DFT results

- BrF2K (C2/m, #12): PET-MAD-S 1.6 (machine-learned potential) mean atomic volume 24.1 Å3/atom
- Cd2Mn3SSe4 (R3m): DFT-PBEsol (remark: not the ground state) mean atomic volume 25.3 Å3/atom